{"compound": "TaMgSr₂O₆", "space_group": "Fm-3m, #225", "method": "DFT (r2SCAN)", "magnitude of ms(O) with SOC [Bohr magnetons]": 0.17, "net spin magnetic moment including spin–orbit interaction [μB per formula unit]": 1.00}
{"compound": "KBe2PuCl8", "space_group": "R-3", "method": "r²SCAN+rVV10", "magnitude of ms(Pu) with SOC [Bohr magnetons]": 4.56, "net spin magnetic moment including spin–orbit interaction [μB per formula unit]": 4.86}
{"compound": "VSbSe₄", "space_group": "C2/m, #12", "method": "r²SCAN+rVV10", "magnitude of ms(V) with SOC [Bohr magnetons]": 1.53}
{"compound": "MnFr₃Cl₅", "space_group": "I4/mcm, #140", "method": "r²SCAN+U+rVV10", "magnitude of ms(Mn) with SOC [Bohr magnetons]": 4.30, "net spin magnetic moment including spin–orbit interaction [μB per formula unit]": 5.00}
{"compound": "TiHg₂CsI₈", "space_group": "P-1, #2", "method": "r²SCAN+U+rVV10", "magnitude of ms(Ti) with SOC [Bohr magnetons]": 0.94}
{"compound": "Al₄AuNi₂Co", "space_group": "R-3m, #166", "method": "DFT (r2SCAN)", "magnitude of ms(Co) with SOC [Bohr magnetons]": 0.97, "magnitude of ms(Ni) with SOC [Bohr magnetons]": 0.23}
{"compound": "PuSbO5", "space_group": "C2/c", "method": "DFT (r2SCAN)", "magnitude of ms(Pu) with SOC [Bohr magnetons]": 2.50}
{"compound": "CeIr3Si2", "space_group": "P6/mmm", "method": "DFT (r2SCAN)", "magnitude of ms(Ce) with SOC [Bohr magnetons]": 0.83}